- CCC adsorbed on Rh(111): rev-vdW-DF2 shortest bond from adsorbate C to surface Rh 2.00 Å, C-C bond length within the adsorbate 1.38 Å